DFT results

Calculations on the reaction SiH2Cl* → SiH2* + Cl* (further dissociation; following SiH2Cl2 → SiH2Cl* + Cl*; the grafted Si is bonded to three Mo of the surface) on pristine Mo(110) surface (1.12 nm² cell) with r2SCAN+rVV10 yield a QTAIM (Bader) charge of the reacting Mo atom at the transition state of 0.19 e, a QTAIM (Bader) charge of the reacting Si atom at the transition state of 1.35 e and a QTAIM (Bader) charge of the reacting Cl atom at the transition state of -0.72 e.